[harmonic transition-state theory on r2SCAN+rVV10//rev-vdW-DF2] Al(C2H5)3* → Al(C2H5)2* + C2H5* on Ti-precovered, Al-terminated Al3Ti(110) (17.9 Ti/nm²), A = 1.4 nm² (remark: the same calculation in rev-vdW-DF2 missed its lab check on clean surfaces' barriers; may include the slab's own magnetism; the program warned about an electronic state; an adsorbed state may be short-lived; it may split as it lands; no saddle, and the path may rise further; may be too fast, as any rise to the separated fragments isn't counted): log10 of the forward rate coefficient in s⁻¹ at 200 °C = 12.4, log10 of the forward rate coefficient in s⁻¹ at 300 °C = 12.4, log10 of the forward rate coefficient in s⁻¹ at 400 °C = 12.5
[PBEsol ΔSCF on r2SCAN+rVV10 geometries] Ir(111) (clean surface), C atom (bonded to 3 H and N; one of 4 alike) of intact adsorbed Zr(NEtMe)4, areal coverage of 0.63 per square nanometer (remark: not checked against measurements): core-level C 1s binding-energy shift (relative to C bonded to 3 H and N in gaseous Zr(NEtMe)4, a mean over 4 such atoms, after adding the adsorbate-free surface's work function) = -0.59 eV
[transition-state theory with Eckart tunneling on ωB97M-V//ωB97X-D3(BJ)] reaction of GeH3NH2 with NH3 to form GeH2(NH2)2 and H2 in the gas phase (remark: this method missed its lab check on rates): log10 P_rxn (per collision, T = 100 °C, high-pressure limit) = -29.3, log10 P_rxn (per collision, T = 200 °C, high-pressure limit) = -24.2, log10 P_rxn (per collision, T = 300 °C, high-pressure limit) = -20.8, log10 P_rxn (per collision, T = 400 °C, high-pressure limit) = -18.3
[rev-vdW-DF2//r2SCAN+rVV10] F-covered monoclinic ZrO2(-111), 18.0 F atoms/nm², ligand transfer F* + AlCl(CH3)2 → Cl* + AlF(CH3)2, which hands Cl to a top Zr atom (originally bonded to 5 F and 3 O; already with 2 Cl in place of as many F), cell area 1.33 nm² (remark: not checked against measurements; the starting surface has a lower form; the surface is metastable, as it has a lower form): initial-state adsorption energy E_ads (negative values indicate binding) = -1.17 eV, ΔE from separated reactants to adsorbed products, prior to desorption = -0.79 eV
[transition-state theory with Eckart tunneling on ωB97M-V//ωB97X-D3(BJ)] reaction of MoO(CH3O)3Cl with CH3OH to form MoO(CH3O)4 and HCl in the gas phase (remark: this method missed its lab check on rates): log10 P_rxn (per collision, T = 100 °C, high-pressure limit) = -6.3, log10 P_rxn (per collision, T = 200 °C, high-pressure limit) = -6.2, log10 P_rxn (per collision, T = 300 °C, high-pressure limit) = -6.2, log10 P_rxn (per collision, T = 400 °C, high-pressure limit) = -6.1
[DD-RSH-CAM] 2H-molybdenum diselenide, Ag interstitial defect (Ag_i) (remark: a lower state may be missing; a less sure level; may be too deep; less sure for a partly filled d or f shell; this method missed its lab check): (+1/0) thermodynamic transition level above the valence band edge = 1.18 eV, (+1/0) thermodynamic transition level below the conduction band edge = 0.20 eV
[LAK on r2SCAN geometries] amorphous In-Ga-Zn oxide (In:Ga:Zn = 2:1:3), O atom (bonded to 1 In, 1 Ga and 2 Zn; 2.50 Å from the defect) at an O vacancy holding two H (charge +2; as one H on metal and a hydroxyl; the missing O was bonded to 3 In and 1 Zn; nearest metals In at 2.1 Å, In at 2.1 Å, Zn at 2.5 Å, In at 2.6 Å and Zn at 3.2 Å) (remark: such values missed their lab check; a learned potential made the glass): ¹⁷O quadrupole coupling constant (C_Q) = -1.86 MHz
[PBEsol on r2SCAN geometries] potassium interstitial in amorphous TeO2, q = 0, mean over supercells (remark: not checked against measurements; a learned potential made the glass; charge or spin leaves the guest in some cells; a lower path may be missing): barrier to diffuse 10 Å from its lowest-energy site = 1.69 eV
[r2SCAN+rVV10] trimethylindium on clean Re(0001), coverage 0.95 per nm², reacted: split into InCH3 (on Re) and 2 × CH3 (on Re), 2 In-C bonds opened: closest bonding distance of adsorbate In to surface Re = 2.81 Å, closest bonding distance of adsorbate C to surface Re = 2.31 Å
[rev-vdW-DF2 on r2SCAN+rVV10 geometries] one Sc atom on substrate-free monolayer 1H-MoTe2 with an isolated O_Te point defect in the top Te sublayer (remark: the same calculation in r2SCAN+rVV10 missed its lab check; at its deepest site the atom has taken the place of one Mo, which it pushed off): adsorption energy at the most stable site, relative to the isolated atom (positive = bound) = 4.49 eV, most favourable site energy, adatom on the perfect sheet taken as zero = -2.78 eV
[a mean-field microkinetic model on r2SCAN+rVV10//rev-vdW-DF2 (worse than guessing on published processes)] thermal ALD of CuAl2 on Al/Cu-terminated θ-CuAl2(101) from [Cu(iPr-amd)]2, then AlH(CH3)2, doses: 10 Pa for 2 s then 100 Pa for 10 s, with 5 s purges, iPr-amd: N,N'-diisopropylacetamidinate (remark: this model missed its lab check; growth from the precursor alone may be false; the precursor already loosens a ligand as it lands; the model has no sink for the precursor's carbon, so any that stays limits growth; saturation is unsure, as dense layers rebuild the surface; unlimited, CVD-like growth from an endless supply of gas, off the film's composition, with solid C favoured; the amount may depend on the film's assumed reach; the co-reactant alone keeps depositing its own metal): net growth per cycle of aluminum at a deposition temperature of 300 °C = 1.1e+06 atoms/nm², net growth per cycle of copper at a deposition temperature of 300 °C = 2600 atoms/nm², net growth per cycle of aluminum at a deposition temperature of 400 °C = 3.4e+06 atoms/nm², net growth per cycle of copper at a deposition temperature of 400 °C = 16000 atoms/nm²
[r2SCAN+rVV10] O-doped wurtzite AlN with O on 6.25% of anion sites and charge-compensating vacancies on 2.08% of cation sites, (0001) film at -1% biaxial strain, Al47N45O3 cell, lowest unconstrained path found for polarization reversal in 48 formula units: volume per cation site (TS) = 20.74 Å3, transition-state c/a ratio = 1.651, computed VBM–CBM gap (at the transition state) = 4.07 eV
[rev-vdW-DF2//r2SCAN+rVV10] (101) face of α-cristobalite (SiO2) bearing 4.9 single silanols (≡Si–OH) per square nanometre, reaction O-Si(OEt)3* + H2 → O-SiH(OEt)2* + EtOH (co-reactant's ligand exchange; following O-H* + Si(OEt)4 → O-Si(OEt)3* + EtOH; the grafted Si is bonded to one O of the surface), simulation cell of area 1.63 nm² (remark: r2SCAN+rVV10 missed its lab check on barriers): transition-state energy above the adsorbed reactants = 2.00 eV, E(TS) − E(separated reactants) = 1.94 eV, back-reaction barrier from the surface-bound products = 1.17 eV, overall Ea (max. rise from any state to a later state, incl. desorption) = 2.00 eV
[HSE] interstitial H in the near-interface region of a pseudomorphic In0.5Ga0.5P/GaAs(001) heterostructure, 0.4 Å into GaAs from interface 1, bonded to 1 P in charge state +1 and to 1 Ga in charge state -1 (remark: one site in one model; its depth differs with its charge; this method missed its lab check; includes rebonding): offset ΔQ of the potential energy minima in the configuration coordinate diagram, +1/-1 = 10.0 amu^½ Å
[PBEsol on r2SCAN geometries] molybdenum interstitial in amorphous TeO2, total charge +4, EF halfway between the band edges, sample mean over cells with the metal at each cell's lowest-energy site (remark: not checked against measurements; a learned potential made the glass): formation energy in the Mo-rich limit (bulk Mo reference) = -1.09 eV, dissolution energy with respect to a free Mo atom = -8.21 eV
[r2SCAN on HSE06 geometries] zinc-blende InP [F-43m], Na on In's site, charge -1, spin 1/2, about C3v symmetry, nucleus: In with 4 P at 2.55 to 2.56 Å, 6.18 Å from the atom with the most spin, mean of 3 alike: net spin within the atom's Voronoi cell = 0.006 electrons
[PBEsol on rescaled r2SCAN geometries] Ru (ruthenium metal) [P6_3/mmc], Cu-N pair (Cu on Ru's site and interstitial N), 96-atom host supercell (remark: not checked against measurements): binding energy of the lowest-energy configuration found (positive = attractive) = 0.297 eV
[r2SCAN+rVV10] rock salt GaN with Be on 4.17% of the cation sites and Zr on 4.17% of the cation sites, stress-free, one quasi-random Ga44Be2Zr2N48 cell (remark: the same calculation in HSE06 missed its lab check): computed VBM–CBM gap (counting any defect levels) = 1.31 eV
[HSE06 on r2SCAN geometries] amorphous In-Ga oxide (In:Ga = 2:1), In atom (bonded to 6 O; 2.76 Å from the defect) at interstitial H (charge +1; as a hydroxyl; nearest metals In at 2.6 Å, Ga at 2.6 Å, In at 2.7 Å, In at 2.8 Å and In at 3.5 Å) (remark: such values missed their lab check, which had only other elements; a learned potential made the glass): ¹¹⁵In quadrupolar coupling constant C_Q = 200 MHz
[optB88-vdW//rev-vdW-DF2] reaction 2 MoOCl4(g) + 3 N2H4(g) → Mo2N(s) + 5/2 N2(g) + 8 HCl(g) + 2 H2O(g) (remark: this method missed its lab check, putting depositions too far uphill): ΔE_rxn (electronic) = 0.17 eV, Gibbs free energy of reaction at 200 °C and 1 bar partial pressure of each gas = -5.76 eV, Gibbs free energy of reaction at 300 °C and 1 bar partial pressure of each gas = -6.77 eV, Gibbs free energy of reaction at 400 °C and 1 bar partial pressure of each gas = -7.79 eV
[ωB97M-V/SMD//B3LYP-D4] the aqueous oxidation of the Ge-Si bond of GeF3-SiH3 (a cluster model of SiGe) by H2O2, 3 further explicit waters, etchant at 1 mol/L, multistep oxidation (remark: this method missed its lab check; ωB97M-V's barriers for Ge and SiGe are far above those from measured etch rates): gas-phase ΔEel part of the activation Gibbs energy at 25 °C = 105.6 kJ mol⁻¹, ΔΔG‡_solv (continuum model, 25 °C) = -23.0 kJ mol⁻¹, thermal enthalpy contribution to ΔG‡ at 25 °C = 0.7 kJ mol⁻¹, -TΔS term in the Gibbs free energy barrier at 25 °C = -2.0 kJ mol⁻¹
[r²SCAN] TaB2 [P6/mmm], C trapped at a vacancy of Ta, C next to 3 B, host B displaced off the lattice sites (remark: the real crystal is probably full of vacancies, unlike this ideal one): C Bader charge = -2.40 e, C Bader volume = 11.3 Å3
[rev-vdW-DF2//r2SCAN+rVV10] (2×1)-reconstructed Ge(100) surface with each dimer atom capped by a single H, etch step (*Ge)2(*GeH)Ge• + CF3I(g) → (*Ge)2(*GeH)GeI + CF3(g) (the dangling bond taking I from CF3I), in-plane cell area of 1.28 nm² (remark: r2SCAN+rVV10 missed its lab check on barriers; no saddle was found; semilocal DFT tends to lower or remove radicals' barriers; the barrier from the intact adsorbed state is unknown): overall Ea (max. rise from any state to a later one, incl. desorption) = 0.16 eV
[r²SCAN] amorphous Ga-Zn mixed oxide with a molar Ga-to-Zn ratio of 5:1, O atom (bonded to 3 Ga; 3.03 Å from the defect) at an O vacancy (charge 0; the missing O was bonded to 3 Ga; nearest metals Ga at 1.5 Å, Ga at 1.6 Å, Ga at 2.2 Å, Ga at 3.1 Å and Zn at 3.5 Å) (remark: such values missed their lab check; a learned potential made the glass): ¹⁷O quadrupole coupling constant (C_Q) = 4.98 MHz, EFG asymmetry parameter η = 0.14